{"formula": "alpha-quartz SiO2", "sg": "P3221", "case": "Al on Si's site next to a vacancy of O, charge 0, spin 1/2, about C1 symmetry, nucleus: O with 2 Si at 1.60 to 1.62 Å, 1.6 Å from the atom with the most spin, the lower in isotropic coupling's size of 2 such", "xc": "r2SCAN on HSE06 geometries", "remark": "this charge is never the stable one; in a test radical the isotropic part was over 25% off the all-electron value", "isotropic ¹⁷O hyperfine coupling a [MHz]": -40.6, "axial ¹⁷O hyperfine coupling b (A∥ = a + 2b) [MHz]": -12.4}
{"formula": "HfO2", "sg": "Pca21", "case": "vacancy of Hf next to a vacancy of O, charge -1, spin 1/2, on the O site with 3 Hf at a mean 2.10 Å, about C1 symmetry, nucleus: O with 3 Hf at 2.08 to 2.71 Å and 1 O at 2.22 Å, with the most spin", "xc": "DD-PBE0 on HSE06 geometries", "remark": "this charge is never the stable one; the electron may be partly the host's own", "isotropic ¹⁷O hyperfine coupling a [MHz]": -39.9, "axial ¹⁷O hyperfine coupling b (A∥ = a + 2b) [MHz]": -107, "quadrupole coupling eQVzz/h of ¹⁷O [MHz]": -11.0, "net spin on the atom (in its Voronoi cell) [electrons]": 0.682}
{"formula": "α-Al2O3", "case": "Mg_Al center, charge 0, spin 1/2, about C1 symmetry, nucleus: O with 3 Al at 1.81 to 1.93 Å and 1 Mg at 1.94 Å, 2.95 Å from the atom with the most spin", "xc": "DD-PBE0 on HSE06 geometries", "isotropic ¹⁷O hyperfine coupling a [MHz]": -1.66, "axial ¹⁷O hyperfine coupling b (A∥ = a + 2b) [MHz]": -3.31, "quadrupole coupling eQVzz/h of ¹⁷O [MHz]": 2.51, "net spin on the atom (in its Voronoi cell) [electrons]": 0.016}